First-principles data

Task: estimate the r2SCAN-D4//ωB97X-D3(BJ) result for the gas-phase ligand exchange HfI4 + AlCl3 → HfClI3 + AlCl2I (remark: not checked against measurements).
Answer: reaction enthalpy at 298 K -4.4 kJ/mol

Q: What does ωB97X-D3(BJ) give for gaseous AlMe(iPr) (name: isopropyl(methyl)aluminium)?
A: The zero-point energy is 3.489 eV.

Task: estimate the hybrid DFT (HSE06) result for a-InGaZnO (In:Ga:Zn = 1:1:2) with one O atom replaced by F (at an O site originally bonded to Zn at 1.94 Å, Zn at 2.00 Å, In at 2.12 Å, Ga at 2.14 Å, Fermi level at the conduction band minimum, against ½F2 and ½O2) (remark: a learned potential made the glass; not checked against measurements; one site in one model; includes a lasting rearrangement of the glass).
Answer: formation energy (charge +1) -0.51 eV

Q: What does optB88-vdW//rev-vdW-DF2 give for the reaction RhCl(PF3)2* + B* → Rh(PF3)2* + BCl* on the Rh(211) surface (remark: the same calculation in rev-vdW-DF2 missed its lab check; a bond is so stretched that an adsorbate may be little more than its pieces; the barrier may be far too high, as the path may not begin at the reactant's lowest pose; the path may not begin at the reactant's pose)?
A: The activation barrier from the separately adsorbed reactants is 1.32 eV.

Task: estimate the r2SCAN+rVV10 result for a slab model of the tetragonal HfO2 (112) surface (P42/nmc, free-standing, 8 cation layers) (indexed on a 3.6 × 3.6 × 5.2 Å cell, with 3 × (O added as a peroxide) on each face per 36 Å² cell) (remark: the same calculation in HSE06 missed its lab check; it may have no barrier to the lower form; only metastable; the k-mesh can miss a band edge).
Answer: ionisation energy (from the bulk band edge, mean of both faces) 8.70 eV

Task: estimate the PBEsol ΔSCF on r2SCAN+rVV10 geometries result for a Hf atom (in a molecule with no bond to the surface; bonded to 12 C) of intact adsorbed HfCp2Me2 on amorphous SiO2 surface with OH at an areal density of 4.1 nm⁻² (coverage 0.69 per nm²) (remark: its lab check passed, but had no case like this; one small patch, and a learned potential made the glass; the surface is metastable, as it has a lower form; its calibration, in a metal, may not carry over; less sure for a transition metal in a compound).
Answer: core-level Hf 4f7/2 binding energy (from the vacuum level of the adsorbate-free surface, calibrated to one measured line) 20.57 eV

Task: estimate the DFT (r2SCAN) result for wurtzite ZnO containing 33.3 at.% magnesium relative to total cations ((0001) film at +3% biaxial strain, one quasi-random Zn32Mg16O48 cell) (remark: not checked against measurements).
Answer: electromechanical coupling kt² 30.2 %

Q: What does DFT (r2SCAN) give for one added water molecule (whole or as two hydroxyls) in amorphous InGaZnO4 of low density (5.53 g/cm³) (at a site beside a void where it rests at charge 0 as two hydroxyls, with O bonded to Ga at 1.87 Å, Zn at 1.94 Å, and O bonded to Zn at 2.02 Å, Zn at 2.02 Å, In at 2.42 Å, Fermi level at the conduction band minimum, against water vapour) (remark: a learned potential made the glass; not checked against measurements, and a related check on crystals missed; without dispersion; one site in one model)?
A: The formation energy (charge 0) is -1.51 eV.

Q: What does optB88-vdW//rev-vdW-DF2 give for CO adlayer on the Mo(321) surface (1.11 nm² cell) (remark: the surface itself rearranges; at best metastable in rev-vdW-DF2; a forced packing, past saturation; may be far too high, as forms that rebuild the surface were set aside)?
A: The mean adsorption energy per adsorbate (negative if bound) (19.8 per nm²) is -0.97 eV.

Task: estimate the r2SCAN ΔSCF result for the O atom (of those within 4 Å) whose 1s level changes most at an O vacancy (charge +2) in a-InZnO (In:Zn = 1:3) (remark: not checked against measurements; a learned potential made the glass; some sites include a lasting rearrangement of the glass).
Answer: scatter (1σ) of the core-level O 1s binding-energy shift (over 16 sites) 0.38 eV

Q: What does harmonic transition-state theory on r2SCAN+rVV10//rev-vdW-DF2 give for the reaction IrF6* → IrF5* + F* on Ir(111) precovered with 7.8 Si per nm² (1.03 nm² cell) (remark: the same calculation in rev-vdW-DF2 missed its lab check on clean surfaces' barriers; the surface itself rearranges; may be too fast, as any rise to the separated fragments isn't counted; further bonds break past the saddle)?
A: The log10 of the reaction probability per collision from the gas (300 °C) is 0.0.

Q: What does B2GP-PLYP-D3(BJ)//ωB97X-D3(BJ) give for the NH2⁺ + La(NH2)2 + 2e⁻ fragmentation channel of gas-phase La(NH2)3 under electron impact (remark: not checked against measurements)?
A: The thermochemical threshold energy at 0 K is 15.06 eV.

Q: What does ωB97M-V//ωB97X-D3(BJ) give for the breakup of the free negative ion MoF⁻ into atomic molybdenum and F⁻ (remark: not checked against measurements; a ground state's spin is unsure)?
A: The dissociation energy at 0 K is 2.40 eV.

Q: What does DFT (LDA) give for rutile TiO2 with 2 La_Ti and 1 V_O per 8-f.u. cell (lowest arrangement found, stress-free, space group P1, the ideal rutile cell's axes a ≤ b, single domain at 0 K and fixed strain) (remark: the same calculation in r2SCAN+rVV10 missed its lab check; the rutile cell is probably only metastable; the rutile cell is partly reconstructed; undoped rutile TiO2 comes out much too soft)?
A: The permittivity between fields of ±1 MV/cm (along c) is 24.9, the polarization induced by 1 MV/cm (along c, in the stiffer sense) is 2.09 μC/cm², the energy density stored at 1 MV/cm (along c, in the stiffer sense) is 1.04 J/cm³, the polarization induced by 1 MV/cm (along c, in the softer sense) is 2.15 μC/cm² and the energy density stored at 1 MV/cm (along c, in the softer sense) is 1.08 J/cm³.

Task: estimate the rev-vdW-DF2 result for BH adlayer on the Ru(10-11) surface (0.93 nm² cell).
Answer: work function (1.1 per nm²) 5.27 eV, mean Bader charge per adsorbate (1.1 per nm²) -0.14 e, work function (4.3 per nm²) 5.38 eV, mean Bader charge per adsorbate (4.3 per nm²) -0.13 e, work function (7.6 per nm²) 5.62 eV and mean Bader charge per adsorbate (7.6 per nm²) -0.05 e

Q: What does DFT (r2SCAN) give for Al impurity at the fcc-Cu Σ13(320)[001] STGB (substituting for Cu 2.7 Å from the boundary plane, one solute atom per 0.69 nm²) (remark: this method missed its lab check)?
A: The segregation energy from a substitutional site in bulk Cu (negative if bound) is -0.02 eV.

Q: What does transition-state theory on PBE0-D3(BJ) with Lindemann falloff give for the gas-phase reaction AlH2Cp → AlH + CpH (remark: the same calculation in ωB97M-V missed its lab check on main-group rates; the saddle lies below the separated products; a bond opens before this saddle, over an unknown barrier)?
A: The log10 of an upper bound on the rate constant in s⁻¹ (300 °C, in 100 Pa of N2) is -5.6.

Task: estimate the B2GP-PLYP-D3(BJ)//ωB97X-D3(BJ) result for the gas-phase electron-impact dissociative ionization RuI2 + e⁻ → I⁺ + RuI + 2e⁻ (remark: not checked against measurements; includes a large, rough spin-orbit shift).
Answer: thermochemical threshold energy at 0 K 12.99 eV

Q: What does r2SCAN+rVV10 give for one platinum atom on an unsupported 1H-phase MoS2 monolayer with one sulfur vacancy on the upper side (at the transition state for passing through)?
A: The deformation energy of the sheet is 5.88 eV.

Task: estimate the a collision-limit estimate on r2SCAN-D4//PBE0-D3(BJ) result for the gas-phase reaction SnH3(iBu) → SnH3 + iBu (remark: not checked against measurements).
Answer: log10 of an upper bound on the high-pressure rate constant in s⁻¹ (200 °C) -8.4, log10 of an upper bound on the high-pressure rate constant in s⁻¹ (300 °C) -3.6 and log10 of an upper bound on the high-pressure rate constant in s⁻¹ (400 °C) -0.3

Task: estimate the DFT (r2SCAN) result for an O atom (bonded to 3 Zn; to 1 Ga and 3 Zn without the defect; 2.31 Å from the defect) at an O vacancy holding one H (charge +1; as H on metal; the missing O was bonded to 2 Ga and 2 Zn; nearest metals Ga at 1.8 Å, Zn at 2.1 Å, Ga at 2.4 Å, Zn at 2.6 Å and Ga at 3.4 Å) in a-GaZnO (Ga:Zn = 2:1) (remark: not checked against measurements; a learned potential made the glass; without the cell's charged background, about 0.2 eV higher per unit of positive charge; with the core hole its sign may differ).
Answer: initial-state O 1s binding-energy shift (relative to its element's mean in the defect-free film) -0.98 eV and initial-state O 1s binding-energy shift (relative to the same atom without the defect) -0.36 eV

Q: What does r2SCAN-D4//ωB97X-D3(BJ) give for the gas-phase reaction Hf(CH3O)3Cp + Si(NH2)4 → Hf(NHSi(NH2)3)(CH3O)2Cp + CH3OH (second reactant: a molecular model of an amino group; surface modeled: silicon nitride) (remark: not checked against measurements; the new group bends back onto the metal, which a surface may not allow)?
A: The reaction enthalpy at 298 K is 35.2 kJ/mol.

Task: estimate the rev-vdW-DF2 result for the (102) surface of Ni2Si (Pnma) (outer planes as cut: Si/Si/Si/Ni at depths of 0.0/0.1/0.2/0.4 Å, axes: 5.0 × 3.7 × 7.0 Å) (remark: not checked against measurements).
Answer: work function 4.86 eV
Measurements on Ni2Si (Pnma) find a work function of 4.94 eV.

Task: estimate the r2SCAN-D4//ωB97X-D3(BJ) result for gas-phase SnH3(OH) fragmenting into SnH2(OH) and atomic hydrogen (remark: not checked against measurements).
Answer: bond dissociation energy at 0 K 3.00 eV